First-principles data

According to PW91, a sheet of CdSn3O4 (on the lattice of PbSn3O4) (remark: doubtful) has a CBM depth below vacuum of 2.89 eV. According to PBE+rVV10L, a sheet of CdGeI6 (-0.8% biaxial strain in its plane) has a CBM depth below vacuum of 5.60 eV.